With MACE-MPA-0 (machine-learned potential), we obtain for tetragonal CoAgAl₂ (P4/mmm) (+1% uniaxial strain along [001]) a volume of 13.8 Å³/atom.

Calculations on hexagonal Ti₂CN (P6̄m2) with PBEsol yield a volume of 11.3 Å³/atom.

With PET-OMAD-S (machine-learned potential), we obtain for rhombohedral SnPbSTe (R3m) a formation energy of -0.18 eV/atom.

Calculations on orthorhombic SnGeO₄ (Cmmm) (-1.5% uniaxial strain along [001]) with PBE yield a volume of 11.4 Å³/atom.

Calculations on tetragonal TiVZn₆ (P4/mmm) with PET-MAD-S 1.6 (machine-learned potential) yield a shear modulus (Hill average) of 55.87 GPa, a Young's modulus (Hill average) of 142.8 GPa, an elastic constant C11 of 151.5 GPa, an elastic constant C12 of 83.99 GPa, an elastic constant C13 of 86.26 GPa and an elastic constant C33 of 147.5 GPa.

With r2SCAN, we obtain for a free-standing 2D crystal of WSe₂ an electron affinity of 3.69 eV.

With PBE, we obtain for rhombohedral MgFeO₃ (R3̄) a density of states within about 0.2 eV of the Fermi level of 0.595 states/eV per atom, a spin polarisation near the Fermi level of -100 % and a largest spin moment on one atom of 1.701 μB.

Calculations on rhombohedral PbSnS₂ (R3̄m) with AM05 yield a volume of 24.8 Å³/atom.

With PBEsol, we obtain for rhombohedral AlBiFe₂O₆ (R3) (+1.5% uniaxial strain along [0001]) a volume of 10.9 Å³/atom.

With PET-OMAD-S (machine-learned potential), we obtain for AgBiV4O12 (P-1) a shear modulus (Hill average) of 25.44 GPa, a Young's modulus (Hill average) of 63.44 GPa, a Poisson's ratio (Hill average) of 0.247, a longitudinal speed of sound in a polycrystal of 4.139 km/s, a transverse speed of sound in a polycrystal of 2.399 km/s and an elastic Debye temperature of 322.3 K.

With r2SCAN, we obtain for monoclinic ZrTi₃Mo₄Si₈ (C2) (-1.5% uniaxial strain along [100]) a density of states within about 0.4 eV of the Fermi level of 0.540 states/eV per atom.

With PBEsol, we obtain for orthorhombic Sn₃Ge₂C (Imm2) a density of 6.040 g/cm³, a mean distance to the nearest neighbour of 2.257 Å, a lattice constant a of 4.026 Å, a lattice constant b of 12.05 Å, a lattice constant c of 5.820 Å and a mean distance from the C site to its 4 nearest neighbours of 2.154 Å.